Calculated properties

Within HSEsol, tetragonal HfIn2 (P4/mmm, #123) is found to have a single-crystal elastic constant C13 of 67.25 GPa, a single-crystal elastic constant C33 of 175.5 GPa, a single-crystal elastic constant C44 of 19.44 GPa, an isotropic Poisson ratio (VRH) of 0.346, a polycrystalline longitudinal sound velocity of 3.465 km/s and a speed of sound (shear waves, polycrystal) of 1.682 km/s.
cubic CaSn2 (Fd-3m, #227) was studied in LDA, where its calculated VBM–CBM gap equals 0.00 eV.
TiAl2 (P63/mmc) was studied in vdW-DF-cx (remark: doubtful: the average over energy may be far from the value at the Fermi level itself, and can even change the other way), where its N(E) within ~0.4 eV of E_F equals 0.506 states/eV per atom.
Within PBEsol, tetragonal K2CdSnS4 (I-42m, #121) (+1.5% biaxial strain in the (110) plane, other dimensions held) (remark: without LO-TO splitting) is found to have a maximum zone-center phonon frequency (no LO-TO splitting) of 343 cm-1.
Within PBEsol+DMFT, BaVNiP2 (I-4m2) is found to have a calculated VBM–CBM gap of 0.00 eV.
Within PBEsol, monoclinic Bi2GaO4F (C2/m, #12) is found to have a calculated VBM–CBM gap of 2.21 eV.
Within LAK, B31 nickel monosilicide (+4.5% biaxial strain in the (001) plane, other dimensions held) is found to have a N(E) within ~0.2 eV of E_F of 0.304 states/eV per atom, a strain energy per atom of 55.45 meV atom⁻¹ and an average in-plane stress (tensile positive) of 14.18 GPa.
Within PBEsol, orthorhombic MgSi2O5 (Cmcm, #63) is found to have a calculated VBM–CBM gap of 4.26 eV.
trigonal In2GaPAs2 (P3m1, #156) was studied in PBEsol (remark: without LO-TO splitting), where its maximum zone-center phonon frequency (no LO-TO splitting) equals 315 cm-1.
tetragonal Pt2CuGa (P4/mmm, #123) was studied in r²SCAN, where its ρ_0λ within the basal plane equals 23.81 10⁻¹⁶ Ω m² and its ρλ along the c-axis equals 16.30 10⁻¹⁶ Ω m².
Within r²SCAN, hexagonal CdZnSn (P6_3mc, #186) is found to have a cell volume per atom of 22.6 Å³/atom.
Within HSE06, orthorhombic Ba2SbAsO7 (Imma, #74) is found to have a calculated VBM–CBM gap of 2.53 eV.